Task: estimate the r2SCAN+rVV10 shifted to the HSE06 gap result for Li1 O2 Rb5 Te1 in P4/mmm.
Answer: RI at 589 nm (polarization ⊥ c) 1.93 and refractive index along the c axis at 589 nm 1.91

Q: What does r2SCAN shifted to the HSE06 gap give for wurtz-kesterite Li2ZnSnS4?
A: The index of refraction at 589 nm for light polarized perpendicular to the ab-plane is 2.25, the refractive index at 589 nm for light polarized along b is 2.28 and the refractive index n along [100] at λ = 589 nm is 2.28.

Q: What does r2SCAN+rVV10 shifted to the HSE06 gap give for C12H15NO2 in P21?
A: The refractive index at 589 nm for light polarized along b is 1.61, the refractive index at 589 nm in a direction 16° from the a axis is 1.76 and the n (λ = 589 nm, E at 24° to c) is 1.85.

Q: What does r2SCAN shifted to the HSE06 gap give for CePuO4 in R-3m?
A: The RI at 589 nm (polarization ⊥ c) is 2.54 and the refractive index along the c axis at 589 nm is 2.58.

Task: estimate the r2SCAN+U shifted to the HSE06 gap result for F2 Fe2 H1 O3 P1 in Pnma.
Answer: refractive index n along [100] at λ = 589 nm 1.68, refractive index at 589 nm for light polarized along b 1.70 and refractive index along the c axis at 589 nm 1.67

Task: estimate the r2SCAN shifted to the HSE06 gap result for Bi1 Na4 O8 Y3 in R-3m.
Answer: RI at 589 nm (polarization ⊥ c) 2.03 and refractive index along the c axis at 589 nm 1.91

Q: What does r2SCAN shifted to the HSE06 gap give for Ba1 F8 Hg2 in C2?
A: The refractive index (589 nm, nearly ⊥ ab plane) is 1.68, the refractive index at 589 nm for light polarized along b is 2.01 and the refractive index at 589 nm in a direction 4° from the a axis is 2.36.

Task: estimate the r2SCAN+rVV10 shifted to the HSE06 gap result for F3 Nb1 O1 in P-1.
Answer: refractive index at 589 nm in a direction 22° from the a axis 1.63, n (λ = 589 nm, E at 33° to c) 1.70 and refractive index at 589 nm in a direction 47° from the b axis 1.73